r²SCAN+U and HSE06 predicts that CaMo2O4 (Pmmn, No. 59) has an ion-clamped dielectric constant of 5.22, a phonon contribution to the static permittivity of 5.25, an index of refraction (n) of 2.28, a refractive index anisotropy (Δn) of 0.585, a normal-incidence reflectance below the band gap of 0.153 and an αe of 13.1 Å³ per formula unit.
HSE06 gives skutterudite Co2Ge3S3 (R-3) an ion-clamped dielectric constant of 13.2, an index of refraction (n) of 3.63, a refractive index anisotropy (Δn) of 0.062, a normal-incidence reflectance below the band gap of 0.323 and an αe of 24.5 Å³ per formula unit.
r²SCAN and HSE06 gives Li2CuW2O8 (P-1, No. 2) an ion-clamped dielectric constant of 4.16, a phonon contribution to the static permittivity of 9.49, an index of refraction (n) of 2.04, a refractive index anisotropy (Δn) of 0.183, a normal-incidence reflectance below the band gap of 0.117 and an αe of 17.0 Å³ per formula unit.
r²SCAN and r²SCAN+rVV10 predicts that Ag2TeSeS2 (Cc) has an ion-clamped dielectric constant of 9.76, a phonon contribution to the static permittivity of 5.03, an index of refraction (n) of 3.12, a refractive index anisotropy (Δn) of 0.208, a normal-incidence reflectance below the band gap of 0.265 and an αe of 25.1 Å³ per formula unit.
HSE06 gives Pr2O2S (P-3m1) an ion-clamped dielectric constant of 4.65, an index of refraction (n) of 2.16, a refractive index anisotropy (Δn) of 0.000, a normal-incidence reflectance below the band gap of 0.134 and an αe of 12.6 Å³ per formula unit.
HSE06 gives BaMoF7 (P2_1/m, No. 11) an ion-clamped dielectric constant of 2.50, an index of refraction (n) of 1.58, a refractive index anisotropy (Δn) of 0.034, a normal-incidence reflectance below the band gap of 0.051 and an αe of 10.3 Å³ per formula unit.
r²SCAN and HSE06 predicts that Gd2Cu(SO4)2(TeO3)2 (P-1) has an ion-clamped dielectric constant of 3.32, a phonon contribution to the static permittivity of 6.06, an index of refraction (n) of 1.82, a refractive index anisotropy (Δn) of 0.115, a normal-incidence reflectance below the band gap of 0.085 and an αe of 29.8 Å³ per formula unit.
r²SCAN gives CsC2AsH6Se2 (C2/c) an ion-clamped dielectric constant of 3.18, a phonon contribution to the static permittivity of 1.66, an index of refraction (n) of 1.78, a refractive index anisotropy (Δn) of 0.195, a normal-incidence reflectance below the band gap of 0.079 and an αe of 22.3 Å³ per formula unit.
r²SCAN gives Zr3SiO8 (I-42m, No. 121) an ion-clamped dielectric constant of 4.62, a phonon contribution to the static permittivity of 16.5, an index of refraction (n) of 2.15, a refractive index anisotropy (Δn) of 0.069, a normal-incidence reflectance below the band gap of 0.133 and an αe of 16.8 Å³ per formula unit.
r²SCAN predicts that cesium metaborate (R-3c, No. 167) has an ion-clamped dielectric constant of 2.49, a phonon contribution to the static permittivity of 5.09, an index of refraction (n) of 1.58, a refractive index anisotropy (Δn) of 0.089, a normal-incidence reflectance below the band gap of 0.050 and an αe of 5.98 Å³ per formula unit.
r²SCAN gives Ba2CdUO6 (Fm-3m) (remark: has imaginary modes) an ion-clamped dielectric constant of 4.34, an index of refraction (n) of 2.08, a refractive index anisotropy (Δn) of 0.000, a normal-incidence reflectance below the band gap of 0.124, an αe of 20.4 Å³ per formula unit and a highest polar LO phonon frequency of 691 cm^-1.
r²SCAN and r²SCAN+rVV10 gives CaSnSiS4 (P2_1/m, No. 11) (remark: has imaginary modes) an ion-clamped dielectric constant of 6.42, an index of refraction (n) of 2.53, a refractive index anisotropy (Δn) of 0.305, a normal-incidence reflectance below the band gap of 0.188, an αe of 24.6 Å³ per formula unit and a highest polar LO phonon frequency of 591 cm^-1.
r²SCAN and r²SCAN+rVV10 predicts that ZnMoO4 (C2/c) has an ion-clamped dielectric constant of 4.64, a phonon contribution to the static permittivity of 10.5, an index of refraction (n) of 2.15, a refractive index anisotropy (Δn) of 0.376, a normal-incidence reflectance below the band gap of 0.134 and an αe of 9.17 Å³ per formula unit.
r²SCAN gives lead magnesium tungstate (Pnma, No. 62) an ion-clamped dielectric constant of 5.41, a phonon contribution to the static permittivity of 61.1, an index of refraction (n) of 2.33, a refractive index anisotropy (Δn) of 0.094, a normal-incidence reflectance below the band gap of 0.159 and an αe of 18.5 Å³ per formula unit.
HSE06 predicts that brownmillerite-type Sr2MnGaO5 has an ion-clamped dielectric constant of 3.96, an index of refraction (n) of 1.99, a refractive index anisotropy (Δn) of 0.089, a normal-incidence reflectance below the band gap of 0.109 and an αe of 14.2 Å³ per formula unit.
r²SCAN predicts that Nb2Co2GaSb (I-42d, No. 122) has an ion-clamped dielectric constant of 21.7, a phonon contribution to the static permittivity of 12.0, an index of refraction (n) of 4.66, a refractive index anisotropy (Δn) of 0.005, a normal-incidence reflectance below the band gap of 0.418 and an αe of 20.5 Å³ per formula unit.
r²SCAN+U and HSE06 gives Ba4SrMn2O9 (P321, No. 150) an ion-clamped dielectric constant of 4.27, a phonon contribution to the static permittivity of 11.7, an index of refraction (n) of 2.07, a refractive index anisotropy (Δn) of 0.115, a normal-incidence reflectance below the band gap of 0.121 and an αe of 31.0 Å³ per formula unit.
HSE06 predicts that Sr3LaMn2W2O12 (P1, No. 1) has an ion-clamped dielectric constant of 4.65, an index of refraction (n) of 2.16, a refractive index anisotropy (Δn) of 0.054, a normal-incidence reflectance below the band gap of 0.134 and an αe of 34.2 Å³ per formula unit.
r²SCAN gives lithium zinc silicate (Pmn2_1, No. 31) an ion-clamped dielectric constant of 2.86, a phonon contribution to the static permittivity of 3.35, an index of refraction (n) of 1.69, a refractive index anisotropy (Δn) of 0.067, a normal-incidence reflectance below the band gap of 0.066 and an αe of 7.36 Å³ per formula unit.
HSE06 gives Na2Er2B2TeO10 (P2_1/c, No. 14) an ion-clamped dielectric constant of 3.05, an index of refraction (n) of 1.75, a refractive index anisotropy (Δn) of 0.022, a normal-incidence reflectance below the band gap of 0.074 and an αe of 19.5 Å³ per formula unit.
HSE06 gives Be2Sn2As3P (C2, No. 5) an ion-clamped dielectric constant of 10.6, an index of refraction (n) of 3.25, a refractive index anisotropy (Δn) of 0.103, a normal-incidence reflectance below the band gap of 0.280 and an αe of 31.4 Å³ per formula unit.
r²SCAN and r²SCAN+rVV10 gives K4HgP2 (R-3m) an ion-clamped dielectric constant of 4.46, a phonon contribution to the static permittivity of 3.10, an index of refraction (n) of 2.11, a refractive index anisotropy (Δn) of 0.474, a normal-incidence reflectance below the band gap of 0.128 and an αe of 31.3 Å³ per formula unit.
HSE06 gives Li10N3Br (P-6m2, No. 187) an ion-clamped dielectric constant of 4.24, an index of refraction (n) of 2.06, a refractive index anisotropy (Δn) of 0.021, a normal-incidence reflectance below the band gap of 0.120 and an αe of 22.4 Å³ per formula unit.
HSE06 predicts that CaPb2UO6 (P21/c) has an ion-clamped dielectric constant of 4.79, an index of refraction (n) of 2.19, a refractive index anisotropy (Δn) of 0.109, a normal-incidence reflectance below the band gap of 0.139 and an αe of 21.0 Å³ per formula unit.